the gas-phase ion-pair formation e⁻ + NEt → H2CN⁺ (rearranged) + CH3⁻ + e⁻, parent molecule: ethylnitrene by ωB97M-V//ωB97X-D3(BJ) (remark: not checked against measurements) → thermochemical onset at 0 K 8.31 eV
La3Ge3Cl2 (space group C2/m, #12), r²SCAN geometry, b < c < a setting by LAK + Boltzmann transport with a constant mean free path (remark: the same calculation in r2SCAN missed its lab check; without dispersion, so weakly bound layers or chains may lie too far apart; the mean Hall coefficient's sign depends on the scattering that is assumed; so anisotropic that a polycrystal's value can lie far from the mean) → ordinary Hall effect (OHE) coefficient averaged over orientations at 295 K (weak field, negative for electrons) 6.49 ×10⁻¹⁰ m³/C
gaseous SnF4(SMe2)⁻, doublet, anion of: (dimethyl sulfide)tetrafluorotin by ωB97X-D3(BJ) → min. Sn-F distance (centre to ligand) 1.971 Å, longest centre–ligand distance r_max(Sn–F) 2.034 Å, internuclear separation R(Sn–S) 3.009 Å, smallest F–Sn–F valence angle 90 deg, maximum F–Sn–F valence angle 159 deg, minimum bond angle θ(F–Sn–S) 78 deg
the aqueous cleavage of the Si-H bond of Si(OSiH3)3-H (a cluster model of silicon's native oxide) by HCl, 3 further explicit waters, etchant at 1 mol/L, its parts already together, direct path with no adduct by ωB97M-V/C-PCM//B3LYP-D4 (remark: this method missed its lab check; the change with temperature is unreliable) → log10 of the pseudo-first-order Eyring rate constant per bond in s⁻¹ at 80 °C and 1 mol/L preassociated etchant -8.7
CsCl-type MgRh (space group Pm-3m, #221), single-crystalline, specularity parameter p = 0, average over crystal orientations by r2SCAN + a Boltzmann size-effect model (remark: not checked against measurements; its bulk resistivity comes from a calculation that missed its lab check) → electrical resistivity as a 5 nm thin film at 295 K 11.2 μΩ-cm, electrical resistivity as a 10 nm thin film at 295 K 7.91 μΩ-cm, electrical resistivity as a 20 nm thin film at 295 K 6.07 μΩ-cm, electrical resistivity as a 50 nm thin film at 295 K 4.91 μΩ-cm
δ-AuSn (space group P63/mmc), r2SCAN structure by r²SCAN → Sharvin conductance per unit area through the (0001) plane 0.678 ×10¹⁵ S/m², Sharvin conductance per unit area through the (10-10) plane 0.698 ×10¹⁵ S/m², Sharvin conductance per unit area through the (11-20) plane 0.711 ×10¹⁵ S/m², Sharvin conductance per unit area through the (10-11) plane 0.671 ×10¹⁵ S/m²
F-substituted a-InGaZnO4 (initially bare, 7.7 O nm⁻² replaced, 2 F for each), removal of one surface atom as InF3(g), 1.16 nm² slab cell by HSE06//r2SCAN+rVV10 (remark: not checked against measurements; a rebuilt layer, which a real surface needn't reach; an upper bound; one patch of a glass that a learned potential made) → lowest-energy removal cost among the sites examined, any ligands taken off the surface 4.56 eV
bare Cu(111) surface, reaction HfI4 → HfI3* + I* at a full inhibitor layer of acetylacetone (enol) (bound by Hacac → C5H7O2* + ½ H2; 2.7 per nm²), in-plane cell area 1.48 nm² by rev-vdW-DF2//r2SCAN+rVV10 (remark: not checked against measurements; from a constrained structure, not a true saddle; the inhibitors move aside, over an unknown barrier; the top may be a constrained point on the way into the layer) → apparent activation energy relative to the separated reactants -0.16 eV, ΔE_TS = E_TS(with inhibitor) − E_TS(without inhibitor), best site on each surface 1.82 eV
gaseous GeCp(OH), name: (cyclopentadienyl)(hydroxo)germanium by ωB97X-D3(BJ) → zero-point energy correction 2.657 eV
SiH2F* → SiH2* + F* on Mo(321) by harmonic transition-state theory on r2SCAN+rVV10//rev-vdW-DF2 (remark: the same calculation in rev-vdW-DF2 missed its lab check on barriers) → log10 of the forward rate constant in s⁻¹ at 200 °C 5.0, log10 of the forward rate constant in s⁻¹ at 300 °C 6.5, log10 of the forward rate constant in s⁻¹ at 400 °C 7.5, log10 of the reverse rate coefficient in s⁻¹ per surface site at 300 °C, for unit coverages of the reacting species 2.2
surface reaction Al(CH3)3* + ScI3* ⟶ Al(CH3)3I* + ScI2* on the Al/Sc-terminated Al3Sc(111) slab by RPBE//rev-vdW-DF2 (remark: this method puts whole depositions too far uphill; an adsorbate has partly split) → energy change of the surface reaction, each species adsorbed on its own 0.82 eV
an N vacancy near the interface of Si3N4 on the polar faces of Al0.25Ga0.75N, 2.3 Å into the amorphous Si3N4 from interface 2, the N face, (000-1), of Al0.25Ga0.75N against Si3N4, at a site bonded to 3 Si by HSE06 (remark: one site in one model; one charge is only metastable; the defect moves or rebonds away from this site; not converged with the cell's size; this method missed its lab check; includes rebonding) → mass-weighted structural difference between the equilibrium geometries in charge states -1 and -3 10.9 amu^½ Å
gas-phase dissociative electron attachment e⁻ + InMe2(SiMe3) → InMe2 + SiMe3⁻ by r2SCAN-D4//ωB97X-D3(BJ) (remark: not checked against measurements) → thermochemical onset at 0 K 1.72 eV
gaseous AlBr3, name: aluminium tribromide by ωB97M-V//ωB97X-D3(BJ) → vertical ionization energy 10.88 eV, IP_ad 10.43 eV
gaseous CoCp(CO)(OH2) by r2SCAN-D4//PBE0-D3(BJ) (remark: a ground state's spin is unsure) → energy of the broken-symmetry singlet relative to the triplet 18.8 kJ mol⁻¹
isolated AlN(0001) slab of 7 cation planes built from the P6_3mc wurtzite phase, pristine surface by PBEsol on r2SCAN+rVV10 geometries (remark: not checked against measurements; unsure, as the film's gap is nearly or fully closed in r2SCAN+rVV10; includes the effect of the field from its faces' net charge; it may have no barrier to the lower form; only metastable) → surface excess energy per unit area relative to the parent crystal, averaged over both sides 3.658 J/m^2, energy referenced to the bulk hexagonal wurtzite (P63mc) crystal 543.5 meV per cation
rutile TiO2 with 2 Ga_Ti and 1 V_O per 8-f.u. cell, lowest-energy arrangement considered, (101) film with in-plane lattice parameters fixed to those of IrO2, SG P1, axes as in ideal rutile by PBEsol (remark: the same calculation in r2SCAN+rVV10 missed its lab check; for one orientation of the dopants; r2SCAN+rVV10 missed a lab check of how strain shifts anatase's soft mode; undoped rutile TiO2 comes out much too soft) → soft-mode wavenumber along a 65 cm-1, soft-mode frequency (E ∥ b) 65 cm-1, frequency of the c-polarised soft phonon 134 cm-1, fraction of the a-axis ionic permittivity due to the soft mode 0.28, soft-mode dielectric strength normalised to the sum over all polar phonons (E ∥ b) 0.19, soft-mode fraction of the ionic dielectric constant along c 0.22
hydroxylated MgO(111), with 13.1 bridging OH per nm², band of the O-H stretch of weakly hydrogen-bonded OH bonded to Hf and three Mg (2 modes per cell) at the reacting site after the step O-H* + HfCl4 → O-HfCl3* + HCl, 0.9 nm² cell by r2SCAN+rVV10 (remark: such values missed their lab check in r2SCAN+rVV10; the product may have lower forms) → lowest harmonic frequency in the band 3678 cm-1, position of the band's highest-lying mode in the harmonic approximation 3682 cm-1
amorphous SiO2 with 4.1 OH per nm², tris(acetylacetonato)ruthenium adsorbed on a full inhibitor layer of (dimethylamino)trimethylsilane (bound by SiMe3(NMe2) + H* → SiC3H9* + C2H7N; 2.8 per nm²), less one molecule per cell,, 1.45 nm² cell, gas at 10 Pa by transition-state theory on rev-vdW-DF2//r2SCAN+rVV10 (remark: not checked against measurements; crowded by its periodic images; one patch of a glass that a learned potential made; the slab has a lower form; with estimated vibrations) → common logarithm of the fraction of sites occupied by the intact molecule at equilibrium at 250 °C, disregarding reactions -8.8
the gas-phase reaction Ru(dmamp)2 → Ru(dmamp) + dmamp, dmamp: 1-dimethylamino-2-methyl-2-propoxo by a collision-limit estimate on r2SCAN-D4//PBE0-D3(BJ) (remark: not checked against measurements; a ground state's spin is unsure) → log10 of an upper bound on the high-pressure rate constant in s⁻¹ at 200 °C -30.7, log10 of an upper bound on the high-pressure rate constant in s⁻¹ at 300 °C -21.5, log10 of an upper bound on the high-pressure rate constant in s⁻¹ at 400 °C -15.0
Si-terminated fluorite NiSi2(111) under a thin melt-quenched Ru layer, 30 atoms/nm² layer, mean of 2 samples, as-cut d_12 = 0.78 Å from top layer to next (Ni) layer, surface cell 151 Å² by r2SCAN + Boltzmann transport (remark: this method missed its lab check on pure metals; a learned potential made the layer; so thin a layer can crystallize, which makes the result depend on the cell) → complement of the specularity parameter, 1 - p (0 for specular scattering) 0.727, (ρ − ρ_bulk)·d per surface of a thick film 22.04 μΩ cm nm
Mo(NH)Br4* → MoBr4* + NH* on the Mo/N-terminated β-Mo2N(001) surface by harmonic transition-state theory on rev-vdW-DF2 (remark: this method missed its lab check on barriers; further bonds break past the saddle) → log10 of the forward rate constant in s⁻¹ at 200 °C 3.5, log10 of the forward rate constant in s⁻¹ at 300 °C 5.4, log10 of the forward rate constant in s⁻¹ at 400 °C 6.6, log10 of the reverse rate coefficient in s⁻¹ per surface site at 300 °C, for unit coverages of the reacting species -0.4
gas-phase reaction HiPr-amd → CH3CH(CH3)NHC(CH3)NH + CH3CHCH2, HiPr-amd: N,N'-diisopropylacetamidine by ωB97M-V//PBE0-D3(BJ) in PySCF (remark: this method missed its lab check on main-group barriers) → Eyring activation enthalpy at 298 K (single step) 272.4 kJ mol⁻¹
amorphous In-Ga-Zn-O (In:Ga:Zn = 2:2:1), O atom (bonded to 3 Ga at 1.87 to 1.91 Å), defect-free, melt-quenched sample 8 by LAK on r2SCAN geometries (remark: such values missed their lab check; a learned potential made the glass) → oxygen-17 quadrupolar coupling C_Q 4.90 MHz